Sr_i in a-Si:H ([H] = 10 at.%), midgap Fermi level by r2SCAN+rVV10 on r2SCAN geometries (remark: not checked against measurements; a learned potential made the glass; no lower charge was tried) -> most stable charge state 0.00 e
gas-phase protonolysis TS for HfCl2F2 + HF → HfClF3 + HCl, on the singlet surface by ωB97X-D3(BJ) -> d(H–Cl) of the forming bond 1.50 Å, MBO of the forming H–Cl bond 0.56
hexagonal Ta2AlC (tantalum aluminum carbide) (P63/mmc, no. 194), bound B–vacancy pair, with the vacancy on the Al site,, B adjacent to 4 Al and 6 Ta by r²SCAN -> smallest ħω of the three localized B modes in a rigid host lattice 24 meV, B vibrational energy ħω (middle of three modes, frozen host lattice) 35 meV, energy of the highest of the three local vibrational modes of B in a frozen host lattice 39 meV
amorphous SiOCN with 11% H (modelled as Si40O40N18C10H14), reaction Si-O + CH3OH → Si-OCH3 + H-O of one molecule with one Si-O bond, at one 1.68 Å bond picked for a low product, with the attacked Si bonded to 2 O, 1 N and 1 C, and the leaving O to 2 Si at an angle of 153° to the bond, in the product by r2SCAN+rVV10 (remark: the glass is a bond-switching model) -> partial charge of the attacked silicon from Bader analysis 3.04 e, QTAIM charge of the leaving O atom -1.50 e, q_Bader(O of the molecule) -1.39 e, QTAIM charge of the transferred H atom 0.66 e
theta-Al2O3 (C2/m), N on O's site next to a vacancy of Al, charge -2, spin 1, on the Al site with 4 O at a mean 1.77 Å and the O site with 3 Al at a mean 1.83 Å, about Cs symmetry, nucleus: N with 2 Al at 1.93 Å, part of the defect and with the most spin by DD-PBE0 on HSE06 geometries -> ¹⁴N isotropic hyperfine coupling constant 28.6 MHz, dipolar hyperfine coupling T of ¹⁴N (A∥ = A_iso + 2T) -21.4 MHz, ¹⁴N nuclear quadrupole coupling constant -6.43 MHz, Voronoi spin population of the atom 1.774 electrons
S on the Cu site at the metastable symmetric Σ5 [001] tilt boundary with (310) boundary plane in θ-CuAl2, 0.91 nm² per solute atom by RPBE (remark: not checked against measurements; the solute relaxes over 1 Å off that site) -> segregation energy from its most stable form, off the lattice sites beside an empty Cu site, in bulk CuAl2 (negative if bound) (most stable site) -1.18 eV
ZrSiO4 (I41/amd), Y on Zr's site, charge +1, spin 1, about C1 symmetry, nucleus: O with 1 Si at 1.67 Å, 1 Zr at 2.20 Å and 1 Y at 2.61 Å, with the most spin by HSE06 -> p-projected spin magnetization within the atom's PAW sphere 0.485 electrons
epi-Si0.5Ge0.5 on (001) Si with no strain relaxation, Si atom (bonded to 4 Si at 2.34 to 2.36 Å; 3.9 Å from the defect's centre; 3.4 Å into the Si from the interface) at a Si vacancy (charge 0; 3.4 Å into the Si from the interface) in a stack by PBEsol ΔSCF on HSE06 geometries (remark: atoms' shifts narrowly missed their lab check; one small model of the interface; the frozen core made Si's shifts 12% too large in test molecules; includes this model's interface dipole) -> Si 2p BE shift (reference: mean line position inside defect-free Si0.5Ge0.5) -0.19 eV, initial-state contribution to the Si 2p core-level shift relative to the mean line position inside defect-free Si0.5Ge0.5 -0.18 eV, Si 2p core-level shift due to final-state screening, measured from the interior average of the Si0.5Ge0.5 with the defect absent -0.01 eV
Si-N cleavage reaction in silicon nitride wet etching by aqueous OH⁻ (model cluster SiF3-N(SiH3)2), +1 explicit H2O, [etchant] = 1 M, associative route by ωB97M-V/SMD//B3LYP-D4 (remark: this method missed its lab check; with so few waters the barrier may be far off; ωB97M-V's Si-N barriers are far below those from measured etch rates) -> Gibbs free energy barrier at 25 °C (largest rise from the reactants or any preceding minimum) 96.2 kJ mol⁻¹, log10 of the Eyring rate constant per bond (s⁻¹) at 25 °C and 1 M etchant -4.1
Y monomer on monolayer WS2 by r2SCAN+rVV10 (remark: this method missed its lab check on barriers) -> hopping barrier along the easiest diffusion direction 0.518 eV
the reaction HCN* → CH* + N* on Al-terminated D023-ZrAl3(110) by harmonic transition-state theory on rev-vdW-DF2 (remark: this method missed its lab check on barriers) -> log10 k_fwd (s⁻¹) at 200 °C 7.2, log10 k_fwd (s⁻¹) at 300 °C 8.2, log10 k_fwd (s⁻¹) at 400 °C 9.0, log10(k_rev/s⁻¹) at 300 °C, per site at unit coverages -0.1, log10 of the fraction of gas-phase collisions with the surface that lead to reaction at 300 °C 0.0
bare RuAl(110), ordered monolayer of the phosphonic acid C10H6F17O3P (R-PO(OH)2 → RPO3H* + ½ H2, R = 1H,1H,2H,2H-perfluorodecyl) by rev-vdW-DF2 (remark: this kind of calculation missed its lab check; r2SCAN+rVV10's magnetism here may be an artefact) -> energetically most favorable coverage on a per-molecule basis (out of 2.28, 2.66 and 3.19) 3.19 molecules/nm²
reaction AlH3(N(CH3)3)* → AlH3* + N(CH3)3* on Al/Co-terminated CoAl(110) precovered with 14.3 Al per nm², simulation cell of 0.91 nm² in the surface plane by optB88-vdW//rev-vdW-DF2 (remark: the same calculation in rev-vdW-DF2 missed its lab check on clean surfaces' barriers) -> energy barrier for the surface reaction from the adsorbed initial state 0.69 eV, E_TS − E(gas-phase reactant) -1.04 eV
zero-bias junction of w-Al0.67Sc0.33N(0001) with Ti-terminated TiN(111) on both sides, 8 cation planes thick, ordered alloy with zigzag chains of the rarer cation, rock-salt TiN strained to fit the film, abrupt single-domain model, with 1/3 N removed and 1/3 O added for each outermost cation at its top interface, polarized away from the top interface, at the interface that the polarization points away from by r2SCAN+rVV10 (remark: not checked against measurements; the electrode is strained by up to 5.6%) -> maximum height of the film's O atoms above its outermost cation plane 0.06 Å
ferroelectric orthorhombic hafnia, arsenic at the oxygen position (AsO), Wyckoff 4a site, coordinated by 3 Hf and 1 O, mean neighbour distance 2.21 Å by DD-RSH-CAM (remark: an unsure finite-size correction; this method missed its lab check) -> (+5/+7) charge transition level above the VBM 2.69 eV, (+5/+7) charge transition level below the CBM 4.43 eV
rutile titania, technetium at the titanium position (TcTi), M_tot = 0 μ_B at q = +3, M_tot = 1 μ_B at q = +2 by HISS (remark: depends on the cell's size; such values missed their lab check) -> Franck–Condon shift d_FC in charge state +3, from the geometry of charge state +2 1.00 eV, Huang–Rhys factor on the q = +3 potential energy surface, starting from the q = +2 structure 16, ħω_eff, charge state q = +3, along the +3/+2 configuration coordinate 55 meV, Franck–Condon shift d_FC in charge state +2, from the geometry of charge state +3 1.02 eV, Huang–Rhys factor on the q = +2 potential energy surface, starting from the q = +3 structure 17, ħω_eff, charge state q = +2, along the +3/+2 configuration coordinate 53 meV
wurtzite aluminum nitride, scandium–hafnium defect pair (ScAl–HfAl), charge 0, spin 1/2, about C1 symmetry, nucleus: N with 3 Al at 1.87 to 1.90 Å and 1 Hf at 2.09 Å, 4.88 Å from the atom with the most spin by HSE06 -> principal component of A(¹⁴N) with the smallest absolute value 7.90 MHz, intermediate-magnitude principal value of the ¹⁴N hyperfine tensor 7.98 MHz, A(¹⁴N) principal value (largest in magnitude) 12.1 MHz, core-polarization contribution to the ¹⁴N isotropic hyperfine coupling constant -1.04 MHz
diamond cubic silicon, tellurium–arsenic defect pair (TeSi–AsSi), M_tot = 1 μ_B at q = +2, M_tot = 0 μ_B at q = +1 by HISS (remark: it has rearranged away from the named sites; the pair isn't bound at some charges; other motions may carry the capture; one vibration describes it poorly; such barriers missed their lab check, and real ones can be far lower) -> Marcus barrier for conduction-band electron capture by the +2 charge state 0.39 eV
SiH2CH3 on Si-terminated Mo3Si(110) with 17.7 preadsorbed Si atoms per nm², simulation cell of 1.35 nm² in the surface plane by r2SCAN+rVV10//rev-vdW-DF2 (remark: the same calculation in rev-vdW-DF2 missed its lab check on clean surfaces; the search may have missed a lower arrangement of the layer) -> E_form (ref. CH4(g), SiH4(g), H2(g)) -0.47 eV, shift in adsorption energy vs. the clean surface (positive if weaker) 0.73 eV
HfN (Fm-3m), In migration by the vacancy mechanism, on Hf's site, paired with a vacancy of Hf by r²SCAN (remark: not checked against measurements) -> E_b(solute–vacancy), with E_b > 0 for attraction 0.15 eV
(2×2)-O/Ru(0001) (0.25 ML, hcp hollow), surface Ru atom (bonded to 9 Ru, and to I of the adsorbate; 1.2 Å below the adsorbate-free surface's top heavy atom) beside intact adsorbed HI, adsorption density 0.99 nm⁻² by RPBE ΔSCF on r2SCAN+rVV10 geometries (remark: its lab check passed, but had no case like this; at best metastable, as a reacted form is lower) -> Ru 3d5/2 binding energy (referenced to the Fermi level, calibrated to one measured line) 279.62 eV, ΔE_B(Ru 3d5/2) relative to the substrate line -0.37 eV
amorphous Ga-Zn-O with Ga:Zn = 1:5, O atom (bonded to 1 Ga and 3 Zn; 2.89 Å from the defect) at interstitial H (charge -1; as H on metal; nearest metals Zn at 1.6 Å, Zn at 1.7 Å, Zn at 2.5 Å, Zn at 3.0 Å and Ga at 3.0 Å) by LAK on r2SCAN geometries (remark: such values missed their lab check; a learned potential made the glass; usually not the lowest form at this charge; includes a lasting rearrangement of the glass) -> NQCC C_Q for ¹⁷O 3.62 MHz
tetragonal hafnium orthosilicate (I41/amd, no. 141), boron–boron defect pair (BSi–BSi), charge -1, spin 1/2, about C1 symmetry, nucleus: Hf with 8 O at 2.08 to 2.37 Å, 2.32 Å from the atom with the most spin by HSE06 (remark: this charge is never the stable one; the isotropic part lacks core polarization) -> A_iso(¹⁷⁷Hf) -11.9 MHz, axial part (A∥ − A_iso)/2 of the ¹⁷⁷Hf hyperfine tensor -0.53 MHz
bare Ir(111), ordered monolayer of the carboxylic acid C13H23F3O2 (R-COOH → RCOO* + ½ H2, R = 12,12,12-trifluorododecyl), 3.14 molecules per nm², 1 per cell by r2SCAN+rVV10 on rev-vdW-DF2 geometries (remark: not checked against measurements; a thicker slab probably binds a little more strongly) -> ΔE_rxn per molecule (vs uncoated surface + gas, negative if favourable) -1.90 eV
a-InGaZnO (In:Ga:Zn = 2:1:2), In atom (bonded to 6 O; to 5 O without the defect; 3.89 Å from the defect) at interstitial H (charge -1; as H on metal; nearest metals Ga at 1.6 Å, Ga at 1.9 Å, Zn at 3.1 Å, In at 3.1 Å and Ga at 3.4 Å) by r²SCAN (remark: such values missed their lab check, which had only other elements; a learned potential made the glass; usually not the lowest form at this charge; includes a lasting rearrangement of the glass) -> ¹¹⁵In nuclear quadrupole coupling constant (C_Q) -144 MHz, quadrupole asymmetry parameter η 0.64
adsorbed layer of N atoms on Rh(100), simulation cell of 1.16 nm² in the surface plane by rev-vdW-DF2 (remark: the surface itself rearranges) -> Φ(θ = 8.6 nm⁻²) 5.64 eV, mean atoms-in-molecules (Bader) net charge per adsorbate at 8.6 per square nanometre -0.75 e, Φ(θ = 10.3 nm⁻²) 5.89 eV, mean atoms-in-molecules (Bader) net charge per adsorbate at 10.3 per square nanometre -0.71 e, Φ(θ = 12.0 nm⁻²) 6.04 eV, mean atoms-in-molecules (Bader) net charge per adsorbate at 12.0 per square nanometre -0.72 e
GaN (P63mc), O on N's site at the threading edge (a-type) dislocation, Burgers vector 1/3⟨11-20⟩, line along [0001], glide plane (1-100), core structure: 8 ring, one defect per 10.4 Å of line by HSE06 on r2SCAN geometries (remark: not checked against measurements) -> stable q (core site, E_F − E_V = E_g/2) 1 e, ground-state charge of the defect in bulk material away from the dislocation, E_F at the middle of the band gap 1 e, Fermi level above the bulk VBM at which the defect at the core changes between charge states +1 and -1 2.00 eV
(0001)-oriented SiO2 in the α-quartz phase with an uncovered, siloxane-bridged surface, reaction WF6 → WF5* + F* (dissociative adsorption), periodic cell with a 1.44 nm² cross section by HSE06-D3(BJ)//r2SCAN+rVV10 (remark: one edge is a state of the slab's back) -> calculated E_LUMO − E_HOMO of the thin slab before the step (surface states counted) 7.71 eV, pre-reaction HOMO level of the slab relative to E_vac -9.71 eV, lowest unoccupied eigenvalue of the slab prior to the step (E_vac = 0) -2.00 eV, calculated thin-slab band gap including surface states at the transition state 4.42 eV
TDMAZ adsorbed on the bare Ti(0001) surface, molecular adsorption, coverage 0.84 nm⁻² by vdW-DF2 (remark: the same calculation in r2SCAN+rVV10 missed its lab check; may include a change of the slab's magnetic state; at best metastable, as a reacted form is lower in r2SCAN+rVV10) -> E_ads (negative for stable adsorption) -2.54 eV
SiO2 layer on the 4H-SiC(1-100) surface, O atom (bonded to 2 Si at 1.63 to 1.65 Å with an angle of 123°; 3.4 Å from the defect's centre; 0.3 Å into the amorphous SiO2 from the interface) at interstitial H (charge 0; spin moment 1 μB; 0.1 Å into the 4H-SiC from the interface) in a stack by HSE06 (remark: one small model of the interface) -> IAO-derived net atomic charge q(O) in the ground state -0.88 e
bare (0001)-oriented cobalt surface, F atom (bonded to 3 Co of the surface; one of 2 alike) of the adsorbed product of the step WF5* → WF4* + F* (earlier: WF6 dissociates at its bond to F), adsorption density 1.19 nm⁻² by r2SCAN ΔSCF on r2SCAN+rVV10 geometries (remark: not checked against measurements; the product may have lower forms) -> F 1s binding energy shift relative to F bonded to W in gas-phase WF6 (work function of the adsorbate-free surface added) -4.63 eV, F 1s BE shift, initial-state part (adsorbate-free surface WF added, reference: F bonded to W in gas-phase WF6) -1.51 eV, F 1s BE shift due to final-state effects, referenced to F bound to W in WF6 vapor (WF of the adsorbate-free surface added to the BE) -3.12 eV
wurtzite beryllia (P63mc, no. 186), boron–boron defect pair (BBe–BBe), charge -2, C1 symmetry, local vibrational mode: the 2nd highest of 2 by r²SCAN (remark: its lab check passed, but had no case like this) -> harmonic isotope shift for ¹¹B → ¹⁰B at both B atoms of the defect 29.6 1/cm, harmonic isotopic shift on replacing ¹⁶O with ¹⁸O at a site 1.39 Å from the defect's B -18.7 1/cm